Computed values

When AlB5P6 in P-62m is calculated with PBE0@PBE, the computed min. direct gap is 1.545 eV.

When CsCl-type PdIn (-1.5% uniaxial deformation along [001]) is calculated with DFT-PBEsol (remark: without LO-TO splitting), the top zone-centre optical mode is 147 cm^-1.

We ran DFT-PBE on Cd2SnGeO6 in R3 (+1% biaxial strain in the (0001) plane) and found that its CBM effective mass is 0.13 m0.

When Sn2GeSi in R3m is calculated with rSCAN, the near-Fermi-level density of states (DOS, window half-width ≈ 0.2 eV) is 0.151 states/eV per atom and the average electron speed at the Fermi level is 4.945 10⁵ m/s.

When TaPtSi in F-43m is calculated with DFT-PBEsol, the bulk modulus B is 203 GPa.

We ran GW (G₀W₀@PBE) on 3C-SiC in F-43m (-1.5% uniaxial strain along [110]) and found that its computed min. direct gap is 5.453 eV. When unstrained SiC (cubic, F-43m) is measured, the smallest direct gap is 6.0 eV (300 K).

When WMoTe4 in P-6m2 is calculated with rVV10, the G_Hill is 27.75 GPa, the Young's modulus (Voigt–Reuss–Hill average) is 67.77 GPa, the elastic stiffness c11 is 117.3 GPa, the elastic stiffness c12 is 28.57 GPa and the elastic stiffness c13 is 14.25 GPa.

We ran rSCAN on KH2PO3S in Cm (under biaxial strain of +2% in the (100) plane) (remark: doubtful) and found that its harmonic average of the effective mass of holes over crystal directions is 7.244 m0.

When an ultrathin sheet of NiO (nickel oxide) is calculated with DFT (LDA), the near-Fermi-level density of states (DOS, window half-width ≈ 0.2 eV) is 0.962 states/eV per atom, the spin polarisation of the electronic states near the Fermi level is -26.91 % and the max. atomic spin moment ms is 0.717 Bohr magnetons.

We ran PBE+D3(BJ)+SOC on AuInSeTe in R3m and found that its near-Fermi-level density of states (DOS, window half-width ≈ 0.2 eV) is 0.149 states/eV per atom.

We ran DFT (LDA) on Sb2PI in P3m1 (at 4.5 GPa) and found that its computed E_gap is 0.00 eV.

We ran DFT-PBEsol on In3GaSb2Bi2 in Cm and found that its average distance from the Ga site to its 4 nearest neighbors is 2.715 Å.